Computed values

## CoVNb2O8 in Cmm2
PBE+U results
max. atomic spin moment m_s: 2.700 μB

## monoclinic Li₃RuCo₂O₆ in No. 12
DFT-r2SCAN results
max. atomic spin moment m_s: 2.550 μB

## Sr2CeWS6 in P4/mmm
rSCAN results
remark: doubtful
max. atomic spin moment m_s: 0.034 μB

## monoclinic VNbAs₂Cl₂ in No. 10
HSEsol results
max. atomic spin moment m_s: 2.253 μB

## orthorhombic Tl₂NiGaF₇ in No. 74
DFT-r2SCAN results
max. atomic spin moment m_s: 1.780 μB

## orthorhombic TiCr₂Ge₆ in No. 21, under biaxial strain of -1.5% in the (001) plane
DFT-PBE results
max. atomic spin moment m_s: 1.023 μB
strain energy per atom: 6.096 meV per atom
half-trace of the in-plane stress tensor (compression negative): -4.268 GPa

## cubic CoGa₂O₄ (cobalt gallate) in No. 227
DFT (LDA) results
remark: not the ground state
max. atomic spin moment m_s: 2.491 μB

## orthorhombic TiVO₄ in No. 31, strained +2.25% in shear between [001] and [100]
PBE+U results
max. atomic spin moment m_s: 1.000 μB

## LiAg3V4O12 in Cm
DFT-r2SCAN results
max. atomic spin moment m_s: 0.000 μB

## Rb3MnO3 in P21/c
PBE+U results
max. atomic spin moment m_s: 3.750 μB

## ilmenite-type SnMnO₃ in No. 148
PBE0 results
max. atomic spin moment m_s: 4.563 μB

## monoclinic NaFeO₂ (sodium ferrite) in No. 12, under biaxial strain of -2% in the (001) plane
DFT-r2SCAN results
max. atomic spin moment m_s: 4.045 μB
experiment: unstrained NaFeO2 (β, Pna21): ordered moment = 4.2 μB (for Fe, 290 K)